Simulation summary

DD-RSH-CAM predicts that Ge on Mg's site in MgZnO2 (space group Pmc21) (an ordered alloy) (remark: this charge state isn't settled) has a r_min(Ge–O), charge state q = +2 of 1.76 Å, a germanium displacement from the lattice site in the +2 charge state of 0.03 Å, a r_min(Ge–O), charge state q = 0 of 1.89 Å and a germanium displacement from the lattice site in the 0 charge state of 0.04 Å.